Simulation summary

Within r²SCAN, LaMgAgGa (space group F-43m) is found to have an unscreened Drude plasma energy of 4.81 eV, a lowest-energy plasmon of 11.74 eV, an interband transition threshold of 0.33 eV, a localised surface plasmon Q factor (−ε_1/ε_2) for 633 nm light of 0.40, a solar absorptivity of the opaque material of 40 % and a fraction of daylight transmitted by a 10-nm-thick film of 25 %.
Within r²SCAN, Ca3 La1 Pd8 (space group R3m, no. 160) is found to have a reflectance dip wavelength of 480 nm and a dip reflectance of 47 %.
La6Bi3Sb2Te (space group C2/m) was studied in r2SCAN+rVV10, where its zz component of the Sb electric-field-gradient tensor in its principal axis system equals -0.90 ×10²¹ V/m², its η_Q(Sb) equals 0.73, its magnitude of e²qQ/h at the Sb site equals 11.8 MHz, its highest Sb NQR frequency equals 3.25 MHz, its zz component of the Te electric-field-gradient tensor in its principal axis system equals 1.62 ×10²¹ V/m² and its η_Q(Te) equals 0.69.
Ge2 La1 Mg1 Zn2 (space group P3̄m1, no. 164) was studied in r²SCAN, where its volume-specific absorption cross-section σ_abs/V of a small sphere in H₂O (400–700 nm) equals 12 μm²/μm³ and its volume-specific absorption cross-section σ_abs/V of a small sphere in H₂O (700–1350 nm) equals 5.6 μm²/μm³.
Within r²SCAN, B1 Mn1 O1 P1 (space group Pmc2₁, no. 26) is found to have a computed band gap of 0.00 eV.
MgHfPdAg (space group F-43m) was studied in r²SCAN, where its Drude plasma frequency equals 5.32 eV, its root mean square (RMS) electron velocity on the Fermi surface equals 5.79 ×10⁵ m/s and its product of resistivity and mean free path equals 10.4 ×10⁻¹⁶ Ω m².
Within r2SCAN+rVV10, the 121Sb Mössbauer spectrum of BaLaPd2Sb2 (space group P-3m1) is found to have an antimony isomer shift referenced to InSb of 1.69 mm/s, an antimony nuclear quadrupole coupling e²Qq of 6.60 mm/s, a zz component of the Sb electric-field-gradient tensor in its principal axis system of -15.1 ×10²¹ V/m² and a η_Q(Sb) of 0.00.
Within r²SCAN, Co1 Pd1 Pt1 (space group Cmcm, no. 63) is found to have a (ρλ)_max (worst transport axis) of 16.6 ×10⁻¹⁶ Ω m² and a spin polarization of the current of 37 %.
Fe1 Pt4 (space group R3̄m, no. 166) was studied in r²SCAN, where its modulus of elasticity in shear equals 73.4 GPa, its modulus of elasticity equals 200 GPa, its Poisson's ratio ν equals 0.36, its crystal density equals 18.8 g/cm3, its bulk modulus of elasticity equals 247 GPa and its elastic anisotropy (universal index) equals 1.3.
Au1 Gd1 Mg1 (space group P6̄2m, no. 189) was studied in r²SCAN, where its (ρλ)_max (worst transport axis) equals 35.0 ×10⁻¹⁶ Ω m².
Br5 Os1 (space group P1̄, no. 2) was studied in r2SCAN+rVV10, where its valence-band separation E_v1 − E_v2 within the VBM spin channel equals 0.00 eV.
Br1 Cl2 Ho2 N1 (space group C2/m, no. 12) was studied in r2SCAN+rVV10, where its cell volume per atom equals 22.3 Å³/atom.
Within r²SCAN, Na2 O6 Ru1 Tl3 (space group C2/m, no. 12) is found to have a cell volume per atom of 14.4 Å³/atom.
C3 Ho2 O9 (space group I2₁3, no. 199) was studied in r²SCAN, where its zz component of the C electric-field-gradient tensor in its principal axis system equals 2.95 ×10²¹ V/m² and its η_Q(C) equals 0.16.
B4 Co5 Y2 (space group Fmmm, no. 69) was studied in r²SCAN, where its shortest Co–B distance equals 1.97 Å and its shortest Y–B distance equals 2.81 Å.
lithium tellurite (Li₂TeO₃) (space group C2/c, no. 15) was studied in r2SCAN+rVV10, where its shortest Te–O distance equals 1.86 Å and its shortest Li–O distance equals 1.92 Å.